DFT results

Formula	Case	Theory	Remark	d(F–B) [Å]	Adsorbate–surface F–Hf bond length [Å]	z coordinate relative to the highest non-hydrogen atom of the slab without adsorbate [Å]
fluorinated monoclinic HfO2(001), with 7.6 bridging F per nm²	F atom (bonded to B, and to Hf of the surface; one of 2 alike) of intact adsorbed BF3, coverage 0.95 per nm²	r2SCAN+rVV10	one of several forms of this termination; the surface is metastable, as it has a lower form	1.43	2.30	0.8